First-principles data

Compound, Space group, Case, Method, Volume [Å³ per atom]
trigonal Tl₂Se, P3̄m1, -, HSE, 35
tetragonal Mo₇Ti, P4/mmm, -2% biaxial strain in the (001) plane, HISS, 15